Simulation summary

According to LAK on r2SCAN geometries, an O atom (bonded to 3 In; 3.24 Å from the defect) at interstitial H (charge +1; as a hydroxyl; nearest metals In at 2.3 Å, In at 2.5 Å, In at 2.6 Å, Zn at 2.7 Å and In at 2.8 Å) in a-In–Ga–Zn–O with cation ratio In:Ga:Zn = 3:2:1 (remark: such values missed their lab check; a learned potential made the glass) has a quadrupole coupling C_Q of ¹⁷O of 4.76 MHz.

At the r²SCAN level, an O atom (bonded to 2 In and 1 Ga; 2.69 Å from the defect) at an O vacancy with one H 4.0 Å away (charge -1; as H on metal; the missing O was bonded to 1 In, 1 Ga and 1 Zn; the metals nearest to the vacant site are Ga at 1.4 Å, In at 1.7 Å, Zn at 2.2 Å, Zn at 3.3 Å and In at 3.5 Å) in glassy InGaZnO4 (remark: such values missed their lab check; a learned potential made the glass; metals trap two of the electrons, and in HSE06 such forms are almost never as stable as charge +1; the sign means little, as η is near 1) shows a quadrupole coupling C_Q of ¹⁷O of 4.70 MHz and a field-gradient asymmetry η of 0.91.

According to HSE06 on r2SCAN geometries, an O atom (bonded to 1 In and 3 Zn; to 1 In and 2 Zn without the defect; 2.77 Å from the defect) at an O vacancy holding one H (charge -1; as H on metal; the missing O was bonded to 1 In and 3 Zn; nearest metals Zn at 1.9 Å, Zn at 2.1 Å, Zn at 2.1 Å, In at 2.2 Å and Zn at 3.1 Å) in amorphous In-Zn oxide (In:Zn = 1:3) (remark: such values missed their lab check; a learned potential made the glass; it may ionize in a larger cell; metals trap two of the electrons, and in HSE06 such forms are almost never as stable as charge +1) has a quadrupole coupling C_Q of ¹⁷O of 2.78 MHz.

According to LAK on r2SCAN geometries, an O atom (bonded to 1 In and 2 Ga; 2.75 Å from the defect) at an O vacancy holding two H (charge +2; as one H on metal and a hydroxyl; the missing O was bonded to 3 Ga; nearest metals Ga at 1.8 Å, Ga at 2.3 Å, Ga at 2.7 Å, Ga at 3.0 Å and Ga at 3.0 Å) in amorphous InGaO_x (In/Ga = 1/2) (remark: such values missed their lab check; a learned potential made the glass) has a quadrupole coupling C_Q of ¹⁷O of 5.00 MHz.

According to r²SCAN, an O atom (bonded to 2 Ga and 1 Zn; 3.15 Å from the defect) at an O vacancy holding two H (charge 0; as two H on metals; the missing O was bonded to 2 In and 1 Ga; nearest metals Ga at 1.8 Å, In at 2.1 Å, In at 2.5 Å, Ga at 3.0 Å and Zn at 3.0 Å) in a-In–Ga–Zn–O with cation ratio In:Ga:Zn = 2:3:1 (remark: such values missed their lab check; a learned potential made the glass) has a quadrupole coupling C_Q of ¹⁷O of 5.88 MHz and a field-gradient asymmetry η of 0.37.

At the r²SCAN level, an O atom (bonded to 2 In and 1 Ga; 2.80 Å from the defect) at interstitial H (charge -1; as H on metal; nearest metals Ga at 1.7 Å, In at 1.8 Å, Ga at 2.7 Å, In at 3.1 Å and Ga at 3.3 Å) in amorphous InGaO_x (In/Ga = 1/1) (remark: such values missed their lab check; a learned potential made the glass; usually not the lowest form at this charge; includes a lasting rearrangement of the glass) shows a quadrupole coupling C_Q of ¹⁷O of 5.21 MHz and a field-gradient asymmetry η of 0.89.

According to HSE06 on r2SCAN geometries, an O atom (bonded to 2 In and 2 Zn; to 3 In and 2 Zn without the defect; 3.51 Å from the defect) at an O vacancy (charge +2; the missing O was bonded to 2 In and 2 Zn; nearest metals In at 2.4 Å, In at 2.4 Å, Zn at 2.5 Å, Zn at 2.5 Å and Zn at 2.8 Å) in amorphous In-Zn oxide (In:Zn = 1:2) (remark: such values missed their lab check; a learned potential made the glass; includes a lasting rearrangement of the glass) has a quadrupole coupling C_Q of ¹⁷O of 2.99 MHz.

At the r²SCAN level, an O atom (bonded to 2 Ga and 1 Zn at 1.84 to 2.11 Å) in amorphous Ga-Zn oxide (Ga:Zn = 5:1) (defect-free, quenched sample 7) (remark: such values missed their lab check; a learned potential made the glass) shows a quadrupole coupling C_Q of ¹⁷O of 5.01 MHz and a field-gradient asymmetry η of 0.80.

According to r²SCAN, an O atom (bonded to 3 In and 1 Ga; 3.54 Å from the defect) at interstitial H (charge +1; as a hydroxyl; nearest metals In at 2.3 Å, In at 2.6 Å, In at 2.7 Å, In at 2.7 Å and Ga at 3.0 Å) in amorphous InGaO_x (In/Ga = 2/1) (remark: such values missed their lab check; a learned potential made the glass) has a quadrupole coupling C_Q of ¹⁷O of 2.73 MHz and a field-gradient asymmetry η of 0.69.

According to r²SCAN, an O atom (bonded to 3 In and 1 Zn; 3.11 Å from the defect) at an O vacancy holding one H (charge +1; as H on metal; the missing O was bonded to 3 In and 1 Zn; nearest metals Zn at 1.8 Å, In at 2.2 Å, In at 2.3 Å, In at 2.8 Å and In at 2.9 Å) in amorphous InZnO_x (In/Zn = 1/1) (remark: such values missed their lab check; a learned potential made the glass) has a quadrupole coupling C_Q of ¹⁷O of -3.02 MHz and a field-gradient asymmetry η of 0.31.

At the LAK on r2SCAN geometries level, an O atom (bonded to 1 In and 2 Zn; to 2 In and 2 Zn without the defect; 2.96 Å from the defect) at an O vacancy holding two H (charge 0; as two H on metals; the missing O was bonded to 4 In; nearest metals In at 2.1 Å, In at 2.3 Å, In at 2.4 Å, In at 2.8 Å and Zn at 3.7 Å) in amorphous InZnO_x (In/Zn = 2/1) (remark: such values missed their lab check; a learned potential made the glass; the sign means little, as η is near 1) shows a quadrupole coupling C_Q of ¹⁷O of -2.50 MHz.

According to HSE06 on r2SCAN geometries, an O atom (bonded to 3 Ga; 2.98 Å from the defect) at an O vacancy holding one H (charge -1; as H on metal; the missing O was bonded to 3 Ga; nearest metals Ga at 1.9 Å, Ga at 2.1 Å, Ga at 2.2 Å, Ga at 3.2 Å and Ga at 3.3 Å) in amorphous InGaO_x (In/Ga = 1/5) (remark: such values missed their lab check; a learned potential made the glass; metals trap two of the electrons, and in HSE06 such forms are almost never as stable as charge +1) has a quadrupole coupling C_Q of ¹⁷O of 4.48 MHz.